Relaxed structures from a DFT study of a free-standing (101) film of 6 cation layers cut from polar orthorhombic (Pmn21) HfO2; indexed on a 3.4 × 5.1 × 3.8 Å cell, with 1 H2O taken up on each face per 26 Å² cell, faces named by its polarization as cut

They can include metastable forms, forms that only their symmetry keeps from distorting, and reference structures, such as a clean host or a free molecule. Many lattices were held, and may come from another functional. Learned potentials proposed many of the starting structures, and made any amorphous part.

A film (4 H, 12 Hf and 26 O atoms), relaxed in r2SCAN+rVV10:
42
Lattice="5.0933 0 0 0 5.1313 0 0 0 30.1" pbc="T T F"
H 0.985 3.438 7.007
H 2.524 0.896 7.083
O 1.548 2.872 7.538
O 2.027 0.281 7.64
O 4.166 2.377 7.781
Hf 0.538 1.448 8.779
Hf 3.018 3.672 8.786
O 4.32 0.008 9.591
O 1.77 4.958 9.999
O 1.83 2.459 10.059
O 4.372 2.529 10.297
Hf 3.052 1.083 11.166
Hf 0.484 3.973 11.21
O 3.786 4.538 12.143
O 1.209 0.634 12.198
O 3.743 1.959 12.91
O 1.246 3.173 12.878
Hf 0.503 1.442 13.883
Hf 3.057 3.677 13.879
O 4.318 0.065 14.835
O 1.776 5.066 14.859
O 1.776 2.5 15.244
O 4.318 2.631 15.267
Hf 3.057 1.111 16.223
Hf 0.503 4.008 16.22
O 1.246 0.607 17.225
O 3.743 4.524 17.193
O 1.209 3.2 17.905
O 3.787 1.973 17.96
Hf 0.485 1.407 18.892
Hf 3.053 3.648 18.936
O 4.372 5.094 19.804
O 1.831 5.025 20.044
O 1.771 2.392 20.103
O 4.321 2.573 20.512
Hf 3.02 1.104 21.317
Hf 0.54 4.012 21.324
O 4.174 4.948 22.322
O 2.024 2.842 22.462
O 1.556 0.298 22.57
H 2.51 3.451 23.034
H 0.988 0.866 23.093

A film (4 H, 12 Hf and 26 O atoms), relaxed in r2SCAN+rVV10:
42
Lattice="5.0933 0 0 0 5.1313 0 0 0 30.6" pbc="T T F"
H 0.749 4.5 7.022
H 3.255 1.13 7.633
O 1.344 4.995 7.587
O 1.955 2.418 7.778
O 3.937 0.494 7.948
Hf 2.784 3.915 8.74
Hf 0.593 1.38 8.877
O 4.577 3.14 9.306
O 1.885 0.128 10.043
O 1.801 2.687 10.296
O 4.535 0.583 10.628
Hf 0.427 3.957 11.217
Hf 2.857 1.335 11.563
O 3.875 3.15 12.06
O 1.462 0.041 12.586
O 1.497 2.607 12.836
O 3.875 0.563 13.256
Hf 2.842 3.891 13.825
Hf 0.472 1.321 14.144
O 4.526 3.119 14.691
O 1.836 0.042 15.157
O 1.83 2.608 15.416
O 4.523 0.546 15.852
Hf 0.446 3.889 16.415
Hf 2.863 1.319 16.74
O 3.873 3.1 17.314
O 1.501 0.048 17.709
O 1.432 2.613 18.007
O 3.938 0.493 18.457
Hf 2.794 3.921 18.984
Hf 0.45 1.357 19.373
O 4.248 2.895 20.033
O 1.863 0.159 20.239
O 1.74 2.787 20.587
O 4.582 0.504 21.213
Hf 3.308 1.985 21.741
Hf 0.873 4.246 21.834
O 4.75 2.951 22.693
O 1.857 0.775 22.832
O 2.304 3.369 23.069
H 1.275 1.442 23.232
H 2.935 3.88 23.578

A film (4 H, 12 Hf and 26 O atoms), relaxed in r2SCAN+rVV10:
42
Lattice="5.0933 0 0 0 5.1313 0 0 0 31" pbc="T T F"
H 2.62 0.734 6.98
H 0.232 4.371 7.109
O 2.113 0.061 7.442
O 4.67 4.838 7.647
O 1.82 2.504 7.897
Hf 3.08 3.797 8.666
Hf 0.795 1.073 8.852
O 4.468 2.453 9.365
O 1.685 4.631 9.967
O 4.207 4.906 10.202
O 1.718 2.02 10.534
Hf 0.219 3.4 11.142
Hf 2.818 0.612 11.544
O 4.497 1.754 12.119
O 1.498 4.372 12.551
O 4.06 4.365 12.697
O 1.993 1.685 13.2
Hf 0.244 0.643 13.743
Hf 2.734 3.385 14.127
O 4.329 2.149 14.85
O 4.149 4.708 15.116
O 1.55 4.794 15.208
O 1.877 2.364 15.741
Hf 3.099 0.861 16.41
Hf 0.194 3.42 16.401
O 4.696 1.658 17.368
O 3.648 4.215 17.45
O 2.138 0.99 18.211
O 1.078 3.578 18.22
Hf 0.545 1.76 19.209
Hf 2.668 4.337 19.222
O 4.123 3.052 20.037
O 4.202 0.496 20.106
O 1.554 0.412 20.639
O 1.628 2.967 20.641
Hf 3.138 1.729 21.378
Hf 0.095 4.214 21.638
O 3.629 0.091 22.567
O 4.384 2.653 22.554
H 2.838 4.76 22.994
O 1.388 4.352 23.202
H 1.105 3.935 24.02

A film (4 H, 12 Hf and 26 O atoms), relaxed in r2SCAN+rVV10:
42
Lattice="5.0933 0 0 0 5.1313 0 0 0 30.5" pbc="T T F"
H 5.041 3.045 7.007
H 2.836 0.709 7.369
O 3.122 4.904 7.357
O 4.738 2.795 7.883
O 2.118 2.12 8.033
Hf 3.072 3.659 8.854
Hf 0.629 1.519 9.194
O 1.798 5.033 9.918
O 4.369 0.067 9.974
O 4.326 2.591 10.355
O 1.777 2.593 10.509
Hf 3.086 1.107 11.328
Hf 0.494 4.04 11.37
O 1.165 0.647 12.25
O 3.776 4.545 12.374
O 3.772 1.964 13.012
O 1.212 3.198 13.144
Hf 0.51 1.467 14.037
Hf 3.033 3.717 14.051
O 1.991 0.225 14.762
O 4.288 2.59 15.303
O 4.431 5.101 15.268
O 1.738 2.665 15.619
Hf 3.03 1.132 16.352
Hf 0.272 3.75 16.701
O 1.342 0.367 17.289
O 4.004 2.453 17.741
O 4.009 5.001 17.898
O 1.342 2.974 18.397
Hf 0.319 1.17 18.941
Hf 2.982 3.772 19.294
O 2 0.418 19.883
O 4.374 2.523 20.234
O 4.44 5.087 20.454
O 2.039 2.972 21.18
Hf 3.152 1.211 21.625
Hf 0.246 3.745 21.77
O 1.402 0.329 22.559
O 4.508 2.254 22.739
H 0.72 0.962 22.879
O 3.9 4.828 22.915
H 3.311 4.341 23.493

A film (4 H, 12 Hf and 26 O atoms), relaxed in r2SCAN+rVV10:
42
Lattice="5.0933 0 0 0 5.1313 0 0 0 30.6" pbc="T T F"
H 2.615 1.802 7.02
H 0.317 0.181 7.086
O 2.16 1.099 7.489
O 4.719 0.644 7.577
O 1.824 3.515 7.908
Hf 3.139 4.764 8.62
Hf 0.77 2.034 8.875
O 4.488 3.501 9.49
O 1.739 0.381 9.927
O 4.353 0.949 10.108
O 1.655 2.898 10.546
Hf 0.368 4.444 11.215
Hf 2.892 1.508 11.399
O 3.642 4.849 12.184
O 1.228 0.849 12.438
O 3.777 2.486 12.882
O 1.101 3.587 13.021
Hf 0.343 1.855 13.911
Hf 2.909 4.061 14.012
O 4.107 0.493 14.655
O 1.806 2.503 15.192
O 4.303 2.99 15.415
O 1.872 5.005 15.667
Hf 3.22 1.366 16.344
Hf 0.717 3.68 16.744
O 4.53 0.083 17.238
O 1.768 2.097 17.731
O 4.289 2.508 18
O 1.596 4.527 18.468
Hf 0.304 0.962 18.952
Hf 2.847 3.204 19.394
O 4.161 4.744 19.878
O 1.746 1.672 20.311
O 4.326 2.041 20.589
O 2.036 4.105 21.228
Hf 3.404 0.421 21.662
Hf 0.641 2.782 21.903
O 4.536 4.177 22.555
O 2.149 1.676 22.922
O 4.658 1.476 23.152
H 2.809 2.066 23.512
H 0.072 0.78 23.58
